Simulation summary

In-As acid-hydrolysis TS2 of the InAs cluster model In(OH)2(H2O)-AsH2 with H3O⁺ in water, 3 further explicit waters, etchant at 1 mol/L, hydrolysis; at this point: In-As breaks by ωB97M-V/SMD//B3LYP-D4 => In–As(leaving group) Wiberg bond index 0.24, IAO partial charge of the leaving arsenic atom 0.20 e